Calculated properties

[r²SCAN+rVV10] Ni2Cu3Ag (Amm2, #38) (remark: doubtful: it includes the strain energy of another functional's geometry): energy of mixing from NiCu2 and NiAg2 in the I4/mmm structure = 47.95 meV/atom